compound  space group  system  method  result
Ca1 Cu3 O4  Pm-3n, cubic  -  r2SCAN  DOS near EF (about ±0.4 eV) 0.393 states/eV per atom
B2 La2 N2 Pd1 Rh1  C2, monoclinic  -  HSE06  DOS near EF (about ±0.4 eV) 0.235 states/eV per atom
ordered Zr0.5Ti0.5FeIrGa  P-4m2, tetragonal  P-4m2 ordered phase, 67% dissimilar pairs  MS-B86bl  DOS near EF (about ±0.4 eV) 0.211 states/eV per atom
BaCoC2O6  R-3m  no spin  r2SCAN+rVV10  DOS near EF (about ±0.4 eV) 0.245 states/eV per atom
Fe1 Mn1 Ni1 Pt1  Pmmm, orthorhombic  pressurized to 3 GPa  LDA  DOS near EF (about ±0.4 eV) 1.094 states/eV per atom; highest spin magnetic moment among all atomic sites 2.832 Bohr magnetons
Co5 Ti6  Immm, orthorhombic  -  r2SCAN  DOS near EF (about ±0.4 eV) 1.137 states/eV per atom; Hill shear modulus 56.55 GPa; Hill-averaged Young's modulus 152.7 GPa; polycrystalline Poisson's ratio ν (Hill average) 0.350; isotropic aggregate VP 6.167 km s⁻¹; aggregate shear-wave velocity VS 2.959 km s⁻¹
Al4 Cu4 La3  I-43m, cubic  in the unit cell of La3Cu4Sn4  r2SCAN  DOS near EF (about ±0.4 eV) 0.470 states/eV per atom
VSn3Se8  P-3m1  -1.5% biaxial strain in the (0001) plane  LDA  DOS near EF (about ±0.4 eV) 0.340 states/eV per atom; spin polarization ratio near the Fermi energy 57.37 %; highest spin magnetic moment among all atomic sites 1.395 Bohr magnetons